Y₂TaNbSi₂ [P-4m2, tetragonal] by optB88-vdW → DOS within ~0.2 eV of EF 1.020 states/eV per atom
Nb₂CoIr₃ [R-3m, rhombohedral] by SevenNet-0 (machine-learned potential) → K0 263 GPa
Mg₅S₄Te [I-4m2, tetragonal], (001) biaxial strain, ε = -2% by HISS → computed direct gap Eg,dir 3.095 eV
Cu₂CdSiSTe₃ [Cm, monoclinic] by PBEsol → volume per atom 25 Å³ per atom
Co₂B [I4/mcm, tetragonal] by CHGNet 0.3.0 (machine-learned potential) (remark: without LO-TO splitting) → highest phonon wavenumber at q = 0 (without LO–TO splitting) 411 cm-1
Cs₂InP [Amm2, orthorhombic] by r2SCAN → formation energy from the elements -0.4 eV/atom
CaIn2SnO6 [R3], +1.5% biaxial strain in the (10-10) plane, other dimensions held by r2SCAN → average nearest-neighbor distance ⟨dNN⟩ 2.127 angstrom, shortest In–X distance (X in the first shell) 2.124 angstrom, longest center-to-vertex distance in the In coordination polyhedron 2.314 angstrom
beta-ZrSi, uniaxial strain ∥ [010]: -1.2% by HISS → lowest optical phonon frequency at Γ (imaginary shown as negative) 165.5 cm-1
TiNbS [P4/nmm, tetragonal] by r²SCAN+SOC → DOS within ~0.4 eV of EF 0.589 states/eV per atom
In₃IrAu₂ [P4/mmm, tetragonal] by PBEsol → formation energy from the elements -0.1 eV/atom
CsAuC₂ [P4₂/mmc, tetragonal] by r2SCAN → formation energy from the elements 0.1 eV/atom
CuAu-ordered GaAlN₂, P = 16 GPa by PBEsol → relative volume change -6.838 %
Na₃In₃SeS₅ [P31m, trigonal], P = 1.5 GPa by evGW0@r²SCAN → computed band-gap energy 3.3 eV
PtCu₃ [I4/mmm, tetragonal] by r2SCAN → theoretical density 12.77 g/cm3, average nearest-neighbor distance ⟨dNN⟩ 2.592 angstrom, lattice parameter a 3.721 angstrom, c 14.49 angstrom, shortest interatomic distance involving Pt 2.594 angstrom
ZnSb2 [Immm], on the lattice of MgSb2 by LDA → DOS within ~0.2 eV of EF 0.463 states/eV per atom
CrFe2Pd2 [I4/mmm] by r2SCAN (remark: doubtful) → lattice parameter a 2.712 angstrom, c 18.63 angstrom, theoretical density 9.125 g/cm3, average nearest-neighbor distance ⟨dNN⟩ 2.635 angstrom, shortest Cr–X distance (X in the first shell) 2.634 angstrom, longest center-to-vertex distance in the Cr coordination polyhedron 2.712 angstrom